Simulation summary

| Compound | Symmetry | Functional | Remark | Result |
|---|---|---|---|---|
| Zn2TeSe | Cm | r2SCAN+rVV10 | - | elastic stiffness constant C$_{11}$ 108 GPa; elastic stiffness constant C$_{12}$ 31.0 GPa; elastic stiffness constant C$_{13}$ 38.9 GPa; elastic stiffness constant C$_{22}$ 102 GPa; elastic stiffness constant C$_{23}$ 44.3 GPa; elastic stiffness constant C$_{33}$ 93.8 GPa |
| La$_2$Ir$_3$PdAs$_4$ | P$\bar{4}$m2, no. 115 | r2SCAN | - | La-5d N(E$_F$) per eV per La atom 0.49; La-4f N(E$_F$) per eV per La atom 0.11; Ir-5d N(E$_F$) per eV per Ir atom 0.57; Pd-4d N(E$_F$) per eV per Pd atom 0.40; As-4s N(E$_F$) per eV per As atom 0.045; As-4p N(E$_F$) per eV per As atom 0.29 |
| Gd(SeO$_3$)F | P$\bar{1}$, no. 2 | HSE06 | - | calculated smallest direct band-gap energy E$_g$,dir 5.82 eV |
| Cu6InO8Cl | Fm-3m | r2SCAN | - | site-averaged Cu spin moment (incl. induced contributions) 0.59 μB |
| ZrPt$_6$Zn | P4/mmm, no. 123 | r2SCAN | - | unscreened intraband plasma energy 4.50 eV; lowest principal unscreened plasma frequency 4.21 eV; lowest plasmon excitation energy 21.65 eV; percentage of solar radiation absorbed by an opaque slab 41 %; daylight transmittance of a 10 nm film 14 %; spectral width of the indefinite-permittivity range 0.00 eV |
| ThRh$_2$B$_2$C | I4/mmm, no. 139 | r2SCAN | - | Th-6d N(E$_F$) per eV per Th atom 0.31; Th-5f N(E$_F$) per eV per Th atom 0.12; Rh-4d N(E$_F$) per eV per Rh atom 0.13; B-2p N(E$_F$) per eV per B atom 0.082; C-2p N(E$_F$) per eV per C atom 0.083 |
| Co3AsO8 | C2/m | r2SCAN+U | - | pressure coefficient of the band gap dE_g/dP 10.8 meV/GPa; calculated derivative of the band gap with respect to ln V -1.36 eV; calculated logarithmic volume derivative of the minimum direct bandgap -1.36 eV; logarithmic volume derivative of the magnetic moment 0.99; K 126 GPa |
| chromium germanium carbide MAX phase | P6$_3$/mmc, no. 194 | r2SCAN | - | reflection dip wavelength λ$_{dip}$ 410 nm; minimum reflectance of the dip 43 % |
| La5Co19 | R-3m | r2SCAN | - | cell volume per atom 15.2 A^3/atom |
| CsPbSbBr6 | P312 | r2SCAN shifted to the HSE06 gap+SOC | - | threshold energy for direct absorption of 1 per micrometer 3.20 eV; calculated energy difference ΔE (absorption onset minus band gap) 0.05 eV; threshold energy for direct absorption of 10 per micrometer 3.41 eV; absorption coefficient at 589 nm from direct transitions 0.00 per μm; ideal PCE at 0.5 μm absorber thickness (direct transitions only) 2.8 % |
| K$_2$Ni(SO$_4$)$_2$·6H$_2$O | P2$_1$/c, no. 14 | r2SCAN+U | - | modulus of the nickel nuclear quadrupole coupling e²Qq/h 13.3 MHz; highest pure quadrupole resonance frequency of nickel 6.72 MHz; zz component of the S electric-field-gradient tensor in its principal axis system -0.68 ×10²¹ V/m²; EFG asymmetry parameter η at the S site 0.57; modulus of the sulfur nuclear quadrupole coupling e²Qq/h 1.15 MHz; highest pure quadrupole resonance frequency of sulfur 0.604 MHz |
| CaNiGeN | P4/nmm, no. 129 | r2SCAN | - | elastic stiffness constant C$_{11}$ 169 GPa; elastic stiffness constant C$_{12}$ 80.2 GPa; elastic stiffness constant C$_{13}$ 79.1 GPa; elastic stiffness constant C$_{33}$ 247 GPa; elastic stiffness constant C$_{44}$ 45.3 GPa; elastic stiffness constant C$_{66}$ 76.2 GPa |
| KAgCo$_2$Cl$_6$ | C2/c, no. 15 | HSE06 | - | largest sphere-integrated Co moment magnitude 2.58 μB |
| RbLiRe2O8 | C2/m | r2SCAN | - | hole effective mass along b 3.4 m₀ |
| MgPd$_7$Si$_2$ | I4/mmm, no. 139 | r2SCAN | metallic, and in good metals electrons carry most of the heat | Pugh ratio (K/G) 2.84; longitudinal elastic wave velocity (v$_l$) 5.12 km s⁻¹; shear wave velocity 2.51 km s⁻¹; v$_m$ 2.82 km s⁻¹; T$_D$ 338 K; lower limit of lattice thermal conductivity 0.92 W/(m K) |
| RhPdAl$_2$ | P4/mmm, no. 123 | r2SCAN | - | zz component of the Rh electric-field-gradient tensor in its principal axis system -1.86 ×10²¹ V/m²; EFG asymmetry parameter η at the Rh site 0.00; zz component of the Pd electric-field-gradient tensor in its principal axis system 2.06 ×10²¹ V/m²; EFG asymmetry parameter η at the Pd site 0.00; modulus of the palladium nuclear quadrupole coupling e²Qq/h 32.9 MHz; highest pure quadrupole resonance frequency of palladium 9.86 MHz |